Simulation summary

HfZrNb2O8 in Pm
functional: SevenNet-l3i5 (machine-learned potential)
remark: doubtful: it relaxed to a cell whose proportions differ from the given one's by over 8%
shear modulus (Hill average): 43.67 GPa
Young's modulus (Hill average): 115.2 GPa
Poisson's ratio (Hill average): 0.319
longitudinal speed of sound in a polycrystal: 4.912 km/s
transverse speed of sound in a polycrystal: 2.530 km/s
elastic Debye temperature: 370.1 K